Simulation summary

Compound	Symmetry	System	Method	Result
Hf2TiS5Se	-	two-dimensional (2D) nanosheet, on the lattice of Hf2ZrS5Se	GGA-PBE	mean NN distance 2.516 Å; geometric thickness (center to center of the outermost atoms) 2.995 Å; mean bond length between the Ti site and its 6 nearest neighbours 2.502 Å
ZrNbN2	No. 123	+1.5% uniaxial strain along [100], other dimensions held	GGA-PBE	mean NN distance 2.258 Å; shortest center-to-vertex distance in the Nb coordination polyhedron 2.258 Å; longest Nb bond length in the first coordination shell 2.268 Å